Computed values

crystal, symmetry, functional, remark, net magnetic moment [μB per atom]
NiSnY, "Pnma, orthorhombic", r2SCAN, -, 0.00
MgN4Ta2, "I-42d, tetragonal", r2SCAN, -, 0.00
CaFe8O16Zn3, "C2, monoclinic", r2SCAN+U, -, 1.07
CY, "Cmc2_1, orthorhombic", r2SCAN+rVV10, -, 0.00
C2Fe2Ge2HoMn2Sm, "Cm, monoclinic", r2SCAN, 4f moments left out, 0.00
C2CuGaSc6, "Fm-3m, cubic", r2SCAN, the magnetic order is undecided, 0.19
O3ScSi, "P-31m, trigonal", r2SCAN, -, 0.00
As2Ca3Mg2S2, "P2_1/m, monoclinic", r2SCAN, -, 0.00
Mo6S2Se6Ti, "R-3, rhombohedral", r2SCAN, -, 0.00
CaHfGe2, Pmmn, r2SCAN, -, 0.00
NbO5SiYb, "P-1, triclinic", r2SCAN, the magnetic order is undecided, 0.00
LaMn2V, "P2/c, monoclinic", r2SCAN, -, 0.06
GeS4V2, "P2_1/m, monoclinic", r2SCAN, -, 0.00
AuCuGe, "F-43m, cubic", r2SCAN, -, 0.00
K2O, P4/nmm, r2SCAN, -, 0.00
HfMn2Se4, "P-3m1, trigonal", r2SCAN+rVV10, -, 0.00
N2PtS2Sr3, "P-1, triclinic", r2SCAN, -, 0.00
Sb2TeSe2, R3m, r2SCAN+rVV10, -, 0.00
CoN3Sr4, "P4_2/mmc, tetragonal", r2SCAN, the magnetic order is undecided, 0.35
GeS2, "Cmcm, orthorhombic", r2SCAN, -, 0.00
Bi2NiHfO6, Pc, HSE06+D3, -, 0.00
Fe3La4Si4Zn, "P-42m, tetragonal", r2SCAN, the magnetic order is undecided, 0.12
BLa7, "Cmcm, orthorhombic", r2SCAN, the magnetic order is undecided, 0.09
Cu3Sn, Cmcm, r2SCAN, -, 0.00
Ba2OsC2, Cmc21, r2SCAN, -, 0.00
O4SbSeV, "P1, triclinic", r2SCAN+U+rVV10, -, 0.00
KBa2RuNb2O9, P63/mmc, r2SCAN, -, 0.00
Ge3MoO6, P312, r2SCAN+U, -, 0.00
SiS2, P42/nmc, vdW-DF-cx, -, 0.00
Na8O11Sn4, "P1, triclinic", r2SCAN, -, 0.00
CrMo2Si2, "P4/mbm, tetragonal", PBEsol, -, 0.00
CsI3Sr, "Cmcm, orthorhombic", SCAN, -, 0.00